DFT results

[HSEsol] Ti-Cr-Co compound Ti₂CrCo (space group P4/mmm, no. 123): mean density of states in a window of roughly ±0.4 eV centred on EF = 0.624 states/eV per atom
[MACE-MPA-0 (machine-learned potential)] Zr2PtCo3Si2Ge2 (space group Pm), 2 + 2 superlattice: polycrystalline shear modulus in the Voigt-Reuss-Hill approximation = 57.62 GPa, E_VRH = 156.0 GPa, Poisson's ratio (Voigt–Reuss–Hill average) = 0.354, longitudinal acoustic velocity (polycrystalline average) = 5.481 km s⁻¹, polycrystalline transverse sound velocity = 2.608 km s⁻¹, θD^el = 355.6 K
[GGA-PBEsol] In₄Sr₃BaAs₂P₂ (space group Cm, no. 8), 2 + 2 superlattice: enthalpy of formation = -0.7 eV/atom
[GGA-PBEsol] Ir-Al compound IrAl₅ (space group P4/mmm, no. 123): mean density of states in a window of roughly ±0.4 eV centred on EF = 0.346 states/eV per atom
[TM] Pt4CuAuIn2 (space group P4/mmm), 1 + 1 superlattice (remark: doubtful: it includes the strain energy of another functional's geometry): enthalpy of formation = -0.4 eV/atom
[SG4] MoPdPt (space group Cmmm), 1 + 1 superlattice: V/N = 15 Å3/atom
[DFT-LDA] L12 Ni₃Pt (space group Pm-3m, no. 221): mean density of states in a window of roughly ±0.4 eV centred on EF = 1.589 states/eV per atom, spin polarisation near the Fermi level = -39.17 %, largest on-site spin moment = 0.605 μB, magnetocrystalline anisotropy energy (positive for an easy axis) = 0.000 meV atom⁻¹, magnetocrystalline anisotropy energy density (positive for an easy axis) = 0.000 MJ/m³, orbital moment m_orb of the most strongly magnetic element = 0.018 μB
[GGA-PBEsol] La-Zn-Al compound La₄Zn₂Al (space group R-3m, no. 166): theoretical electronic band gap = 0.0 eV
[HSE06 hybrid DFT] SnPb₂MgSe₂S₂ (space group P2₁/m, no. 11), 2 + 2 superlattice: mass density = 6.393 g cm⁻³, mean nearest-neighbour (NN) spacing = 2.781 Å, cell parameter a = 7.260 Å, lattice constant b = 4.123 Å, cell length c = 13.77 Å, β (conventional cell) = 100.7 °
[r2SCAN meta-GGA] Mg2Zn4S4TeSe (space group Cm): electron effective mass m* = 0.21 m0
[HSE06+D3] SiS₂, two-dimensional structure, two layers, parallel, S over S: VBM depth below vacuum = 7.0 eV
[r2SCAN meta-GGA] Mo-W-Co-Pt compound MoWCo₈Pt₂ (space group P-4m2, no. 115), 1 + 1 superlattice (remark: doubtful): magnetic moment per atom = 1.0 Bohr magnetons per atom